First-principles data

rev-vdW-DF2 gives ordered Sb2Se0.5Te2.5 (Cm, No. 8) an enthalpy of formation of -0.1 eV atom⁻¹.
GGA-PBEsol gives GdNi2Si3 (P6/mmm, No. 191) an enthalpy of formation of -0.7 eV atom⁻¹.
PET-OMat-S (machine-learned potential) gives TiZr2TaSi4 (Pmm2, No. 25) an enthalpy of formation of -0.5 eV atom⁻¹.
In the lab, BN (P63/mmc) shows a formation enthalpy of -254.4 kJ/mol (hexagonal, 298 K). rev-vdW-DF2 gives h-boron nitride an enthalpy of formation of -1.4 eV atom⁻¹.